First-principles data

Compound	Case	Method	Remark	Result
HfSiO₄ in the amorphous state	reaction Si-O + H2S → Si-SH + H-O of one molecule with one Si-O bond, in the product, attacked Si[4O] on a representative 1.66 Å bond, leaving O[1Si, 2Hf] at 100° and 101° to the bond	r2SCAN+rVV10	a learned potential made the glass; other bonds change too	q_Bader(attacked Si) 3.10 e; partial charge (Bader) on the leaving O -1.30 e; net Bader charge on the reacting molecule's S -0.67 e; QTAIM charge of the transferred H atom 0.64 e
amorphous SiBCN with 8% H (modelled as Si28B24N54C8H10)	reaction Si-N + CH3OH → Si-OCH3 + H-N of one molecule with one Si-N bond, at one 1.75 Å bond picked as typical, with the attacked Si bonded to 4 N, and the leaving N to 3 Si at angles of 99° and 125° to the bond, at the transition state	r2SCAN+rVV10	the glass is a bond-switching model; other bonds change too; the attacked bond doesn't fully break	q_Bader(attacked Si) 3.09 e; partial charge (Bader) on the leaving N -2.09 e; net Bader charge on the reacting molecule's O -1.32 e; QTAIM charge of the transferred H atom 0.43 e
amorphous SiOCN containing 11 atomic percent hydrogen (modeled as Si₄₀O₄₀N₁₈C₁₀H₁₄)	reaction Si-C + HCl → Si-Cl + H-C of one molecule with one Si-C bond, reaction product from one 1.98 Å bond picked for low TS energy, with 3 O and 1 C on the attacked Si and 2 H and 2 Si on the leaving C, whose other bonds made 101°, 102° and 140° with the reacting bond	r2SCAN+rVV10	the glass is a bond-switching model	q_Bader(attacked Si) 3.19 e; partial charge (Bader) on the leaving C -0.74 e; net Bader charge on the reacting molecule's Cl -0.76 e; QTAIM charge of the transferred H atom 0.00 e
amorphous SiO2 of low density	reaction Si-O + H2 → Si-H + H-O of one molecule with one Si-O bond, at one 1.63 Å bond picked for a low transition state, with the attacked Si bonded to 4 O, and the leaving O to 2 Si at an angle of 125° to the bond, at the transition state	r2SCAN+rVV10	the glass is a bond-switching model	q_Bader(attacked Si) 3.21 e; partial charge (Bader) on the leaving O -1.53 e; Bader charge of the molecule's attacking hydrogen -0.56 e; QTAIM charge of the transferred H atom 0.52 e
hydrogenated amorphous silicon carbide (SiC:H) with 42% H (modelled as Si40C44H60)	reaction Si-Si + HBr → Si-Br + H-Si of one molecule with one Si-Si bond, at one 2.39 Å bond picked for a low transition state, for a low product and as typical, with the attacked Si bonded to 2 C and 2 Si, and the leaving Si to 1 H, 2 C and 1 Si at angles of 98°, 116° and 116° to the bond, at the transition state	r2SCAN+rVV10	the glass is a bond-switching model	q_Bader(attacked Si) 1.37 e; partial charge (Bader) on the leaving Si 2.23 e; net Bader charge on the reacting molecule's Br -0.43 e; QTAIM charge of the transferred H atom -0.18 e
amorphous SiO₂ network averaging 1/6 OH group per Si atom (model stoichiometry Si₃₆O₇₅H₆)	reaction Si-OH + HBr → Si-Br + H2O of one molecule with one Si-OH bond, at one 1.61 Å bond picked as typical, with the attacked Si bonded to 4 O, and the leaving O to 1 H and 1 Si at an angle of 121° to the bond, in the product	r2SCAN+rVV10	the glass is a bond-switching model	q_Bader(attacked Si) 3.13 e; net Bader charge on the reacting molecule's Br -0.66 e
organosilicate glass (SiCOH) with one methyl group to each Si (modelled as Si22C22O33H66)	reaction Si-CH3 + CH3OH → Si-OCH3 + CH4 of one molecule with one Si-CH3 bond, at one 1.84 Å bond picked as typical, with the attacked Si bonded to 3 O and 1 C, and the leaving C to 3 H and 1 Si at angles of 110°, 111° and 112° to the bond, before the molecule comes	r2SCAN+rVV10	the glass is a bond-switching model	q_Bader(attacked Si) 3.16 e; partial charge (Bader) on the leaving C -0.74 e
organosilicate glass (SiCOH) with one methyl group to three Si (modelled as Si30C10O55H30)	reaction Si-CH3 + H2S → Si-SH + CH4 of one molecule with one Si-CH3 bond, at one 1.84 Å bond picked for a low transition state, with the attacked Si bonded to 3 O and 1 C, and the leaving C to 3 H and 1 Si at angles of 111°, 111° and 111° to the bond, in the product	r2SCAN+rVV10	the glass is a bond-switching model	q_Bader(attacked Si) 3.14 e; net Bader charge on the reacting molecule's S -0.68 e